DFT results

amorphous multicomponent oxide with In, Ga and Zn cations in a mole ratio of 10:1:1, O atom (bonded to 3 In and 1 Ga; 3.73 Å from the defect) at an O vacancy (charge +2; the missing O was bonded to 4 In; nearest metals In at 2.1 Å, In at 2.4 Å, In at 2.4 Å, In at 2.7 Å and In at 3.6 Å)
functional: r2SCAN
remark: such values missed their lab check; a learned potential made the glass
NQCC C_Q for ¹⁷O: 3.85 MHz
electric-field-gradient (EFG) asymmetry η: 0.29

reaction Ir(acac)(CO)2(g) + B2H6(g) → Ir(s) + 3/2 C2H4(g) + 4 CO(g) + 1/2 H2(g) + 2 BH3(g), acac: acetylacetonate
functional: RPBE//rev-vdW-DF2
remark: this method missed its lab check, putting depositions too far uphill
electronic energy change of the reaction, ΔE: 6.07 eV
reaction Gibbs energy at 200 °C with all gaseous species at partial pressures of 1 bar: 1.10 eV
reaction Gibbs energy at 300 °C with all gaseous species at partial pressures of 1 bar: 0.20 eV
reaction Gibbs energy at 400 °C with all gaseous species at partial pressures of 1 bar: -0.69 eV

ZrSi$_{2}$ in Cmcm, Zr-site Sb (Sb$_{Zr}$)
functional: r2SCAN
net Bader charge of antimony: 0.18 e
magnetic moment on the Sb atom: 0 μB
relaxation volume ΔV$_{rel}$: 13.1 Å^3
closest Sb-Si contact: 2.66 angstrom

HfO$_{2}$ in Pca2$_{1}$, pair made of Hf-site Al and Hf-site Al (Al$_{Hf}$–Al$_{Hf}$), charge -1, spin 1/2, about C1 symmetry, nucleus: Hf with 7 O at 2.05 to 2.31 Å, 3.56 Å from the atom with the most spin
functional: DD-PBE0 on HSE06 geometries
remark: this charge is never the stable one; the electron may be partly the host's own
net spin within the atom's Voronoi cell: 0.001 electrons